Calculated properties

With B3LYP-D4/C-PCM, we obtain for the second transition state in the aqueous cleavage of the Si-O bond of Si(OH)2-O in the ring Si(OH)2O(SiH2O)3 (a cluster model of SiO2) by H3PO4 (3 further explicit waters, etchant at 1 mol/L, associative path; at this point: H transfer) a Si(central)–O(leaving) bond length of 1.856 Å and an imaginary frequency magnitude of 565 cm⁻¹.
With B3LYP-D4/C-PCM, we obtain for the third transition state in the aqueous cleavage of the Si-O bond of Si(OH)3-OSiH3 (a cluster model of SiO2) by HF (2 further explicit waters, etchant at 1 mol/L, associative path; at this point: Si-O breaks) a Si(central)–O(leaving) bond length of 2.145 Å and an imaginary frequency magnitude of 64 cm⁻¹.
With B3LYP-D4/C-PCM, we obtain for the first intermediate (IM1) of the aqueous SiF3-OSiH3 + H2SO4 reaction (Si–O cleavage, SiO2 cluster model) (3 further explicit waters, etchant at 1 mol/L, its parts already together, associative path; at this point: adduct) a Si(central)–O(leaving) bond length of 1.661 Å.
With B3LYP-D4/C-PCM, we obtain for the fourth transition state in the aqueous cleavage of the Si-O bond of Si(OSiH3)F2-OSiH3 (a cluster model of SiO2) by H2F3⁻ (3 further explicit waters, etchant at 1 mol/L, associative path; at this point: Si-O breaks) a Si(central)–O(leaving) bond length of 2.802 Å and an imaginary frequency magnitude of 40 cm⁻¹.